First-principles data

When tetragonal Ti4VSiSb2 [I4/mcm] is calculated with r2SCAN meta-GGA, the net moment is 0.00 μB per atom.
When monoclinic Ca4FeO5 [C2/m] is calculated with r2SCAN+U, the net moment is 0.00 μB per atom.
We ran r2SCAN+rVV10 on monoclinic K2PaU2S6 [C2/m] and found that its net moment is 0.64 μB per atom.
When tetragonal Cr3CoRh4 [I4/mmm] is calculated with r2SCAN meta-GGA, the net moment is 0.00 μB per atom.
When tetragonal TiPd5P [P4/mmm] is calculated with r2SCAN meta-GGA, the net moment is 0.00 μB per atom.
When trigonal RbTlVI6 [P312] is calculated with r2SCAN+U+rVV10, the net moment is 0.00 μB per atom.
When tetragonal CePdGa5 [P4/mmm] is calculated with r2SCAN meta-GGA, the net moment is 0.00 μB per atom.
When cubic Tl4HgPu3O12 [Im-3m] is calculated with r2SCAN meta-GGA, the net moment is 0.30 μB per atom.
When Fe3Co4Ge [P4/mmm] is calculated with r2SCAN meta-GGA, the net moment is 1.97 μB per atom.
When hexagonal Fe2Ni7 [P-62m] is calculated with r2SCAN meta-GGA, the net moment is 1.17 μB per atom.
We ran r2SCAN meta-GGA on rhombohedral BaCa2La [R3m] and found that its net moment is 0.17 μB per atom.
When orthorhombic SrNiHf2N4 [Cmcm] is calculated with r2SCAN meta-GGA, the net moment is 0.00 μB per atom.
When orthorhombic Y2Ni7Sn3 [Cmce] is calculated with r2SCAN meta-GGA, the net moment is 0.00 μB per atom.
When tetragonal Fe2Co2Ni [I4/mmm] is calculated with r2SCAN meta-GGA, the net moment is 2.10 μB per atom.
When Rb2MnSe2 [Ibam] is calculated with r2SCAN+rVV10, the net moment is 0.00 μB per atom.
When orthorhombic Rb2TlTiCl6 [Pmmn] is calculated with r2SCAN+U+rVV10, the net moment is 0.10 μB per atom.
We ran r2SCAN+U on cubic Sr4CrNb3O12 [Im-3m] and found that its net moment is 0.05 μB per atom.
When monoclinic Rb2K3OsO6 [C2/m] is calculated with r2SCAN meta-GGA, the net moment is 0.00 μB per atom.
We ran r2SCAN+U on cubic Cs2KUBr6 [Fm-3m] and found that its net moment is 0.30 μB per atom.
When KTlMnCl4 [P21/m] is calculated with r2SCAN+U+rVV10, the net moment is 0.00 μB per atom.
We ran r2SCAN+U on CdGaCrO4 [Imma] and found that its net moment is 0.00 μB per atom.
When tetragonal Ca2CoNi3Ge4 [P-4m2] is calculated with r2SCAN meta-GGA, the net moment is 0.00 μB per atom.
We ran r2SCAN meta-GGA on V6SnSb [Amm2] and found that its net moment is 0.03 μB per atom.
When rhombohedral Ba3PbUS6 [R-3c] is calculated with r2SCAN+rVV10, the net moment is 0.00 μB per atom.